Within DD-PBE0 on HSE06 geometries, Rh replacing Ti in rutile TiO<sub>2</sub> (charge +1, spin 1, about Cs symmetry, nucleus: Ti with 6 O at 1.92 to 2.04 Å, 2.99 Å from the atom with the most spin, mean of 2 alike) is found to have a Voronoi spin population of the atom of -0.007 electrons.
Within r²SCAN, an O atom (bonded to 2 In, 1 Ga and 1 Zn; 2.80 Å from the defect) at an O vacancy (charge 0; the missing O was bonded to 3 In and 1 Zn; nearest metals In at 1.9 Å, Zn at 1.9 Å, In at 2.1 Å, In at 3.2 Å and Zn at 3.5 Å) in amorphous In-Ga-Zn-O (In:Ga:Zn = 3:2:1) (remark: not checked against measurements; a learned potential made the glass; it may ionize in a larger cell; with the core hole its sign may differ) is found to have an initial-state O 1s core-level binding energy shift relative to the O average in the defect-free film of 0.20 eV and a defect-induced initial-state shift in the O 1s binding energy of the same atom of 0.23 eV.
the transition state of the gas-phase reaction MoCp2 + Si(OH)(OSiH3)3 → MoH(OSi(OSiH3)3)Cp2 (triplet path; second reactant: a molecular model of a lone silanol; surface modeled: silica) was studied in ωB97X-D3(BJ), where its bond-breaking H···O distance equals 1.61 angstrom, its order of the breaking hydrogen-oxygen bond from Mayer analysis equals 0.11, its forming Mo–H bond length equals 1.69 angstrom, its Mo–H Mayer bond order (forming bond) equals 0.69, its forming Mo–O bond length equals 2.85 angstrom and its Mo–O Mayer bond order (forming bond) equals 0.17.
A pair made of Ta replacing Hf and C replacing O in HfZrO<sub>4</sub> (Pc, monoclinic) (polar orthorhombic phase, Hf and Zr in alternate (001) planes, charge 0, spin 1/2, on the O site with 2 Hf and 1 Zr at a mean 2.11 Å, about C1 symmetry, nucleus: O with 1 Hf at 2.05 Å, 1 Ta at 2.11 Å and 1 Zr at 2.19 Å, 2.69 Å from the atom with the most spin) was studied in HSE (remark: this charge is never the stable one), where its oxygen-17 hyperfine interaction tensor eigenvalue closest to zero equals -3.63 MHz, its ¹⁷O principal hyperfine coupling constant (middle by magnitude) equals -3.85 MHz, its ¹⁷O A-tensor eigenvalue of largest magnitude equals -23.6 MHz and its A<sub>iso</sub>^core(¹⁷O) equals 5.21 MHz.
A pair made of Li in an interstitial position and Li replacing Ga in β-Ga<sub>2</sub>O<sub>3</sub> (charge 0, spin 1/2, on the Ga site with 4 O at a mean 1.84 Å, about C1 symmetry, nucleus: Ga with 4 O at 1.82 to 1.86 Å, 3.31 Å from the atom with the most spin) was studied in DD-PBE0 on HSE06 geometries (remark: a lower, rearranged state exists; the isotropic part lacks core polarization), where its isotropic hyperfine parameter a(⁶⁹Ga) equals -15.9 MHz and its axial hyperfine coupling constant b of ⁶⁹Ga (with A∥ = a + 2b) equals 0.48 MHz.
A Zn atom (neighbours O at 1.84, 1.87 and 1.92 Å; nearest metal Zn at 2.98 Å; 2.12 Å from the defect) at an O vacancy (charge +2; the missing O was bonded to 4 Zn; nearest metals Zn at 1.9 Å, Zn at 2.1 Å, Zn at 2.4 Å, Zn at 3.0 Å and Zn at 3.3 Å) in a-Ga-Zn-O (cation ratio Ga:Zn = 1:2) was studied in HSE06 on r2SCAN geometries (remark: such values missed their lab check; a learned potential made the glass), where its ⁶⁷Zn quadrupole coupling constant (C_Q) equals 56.3 MHz and its η<sub>Q</sub> equals 0.53.
gaseous TiF2(NH3) (name: amminedifluorotitanium) was studied in binary-encounter-Bethe (BEB) theory on G0W0 levels//ωB97X-D3(BJ) (remark: not checked against measurements), where its total EI cross section (50 eV) equals 8.70 Å², its total EI cross section (70 eV) equals 9.68 Å², its total EI cross section (100 eV) equals 9.94 Å², its total EI cross section (200 eV) equals 8.62 Å², its total EI cross section (500 eV) equals 5.47 Å² and its total EI cross section (1000 eV) equals 3.42 Å².
Within HSE, Sb replacing Al in luzonite-type Ga<sub>3</sub>AlAs<sub>4</sub> (atomically ordered alloy) is found to have an emission linewidth at room temperature for hole capture by the +1 charge state of 0.25 eV.